{"compound": "Ni3Pd", "space_group": "Pm-3m, #221", "system": "fixed PdPt3 cell", "method": "GGA-PBEsol", "bulk modulus [GPa]": 40}
{"compound": "GaAl2P2Sb", "space_group": "Imm2, #44", "method": "PET-OMat-S (machine-learned potential)", "bulk modulus [GPa]": 66}
{"compound": "tungsten phosphide (WP)", "space_group": "P-6m2, #187", "method": "PET-OMat-S (machine-learned potential)", "bulk modulus [GPa]": 232}
{"compound": "lanthanum scandate (LaScO3)", "space_group": "P2_1/m, #11", "method": "MACE-MPA-0 (machine-learned potential)", "bulk modulus [GPa]": 96}
{"compound": "LiSr3NbO6", "space_group": "R-3c, #167", "method": "r2SCAN+D3(BJ)", "bulk modulus [GPa]": 104}
{"compound": "TiSbSe2Te2", "space_group": "Pm, #6", "method": "MACE-MPA-0 (machine-learned potential)", "bulk modulus [GPa]": 14}
{"compound": "ZrNb7", "space_group": "P2/m", "method": "ADP (force field)", "bulk modulus [GPa]": 131}
{"compound": "NiCr3C4", "space_group": "Pmmm, #47", "method": "PET-OMat-S (machine-learned potential)", "bulk modulus [GPa]": 283}
{"compound": "indium monosulfide (InS)", "space_group": "Fm-3m, #225", "method": "GGA-PBEsol", "bulk modulus [GPa]": 67}
{"compound": "FeCo3", "space_group": "Pm-3m", "method": "PET-OMat-S (machine-learned potential)", "bulk modulus [GPa]": 183}
{"compound": "ScCu2AlO4", "space_group": "P-3m1", "method": "SevenNet-l3i5 (machine-learned potential)", "bulk modulus [GPa]": 148}
{"compound": "InGaAl2As2Sb2", "space_group": "C2, #5", "method": "SevenNet-l3i5 (machine-learned potential)", "bulk modulus [GPa]": 53}